Calculated properties

Task: estimate the PET-OMat-S (machine-learned potential) result for trigonal Si$_6$Sn$_5$Ge (space group #157).
Answer: heat of formation 0.12 eV/atom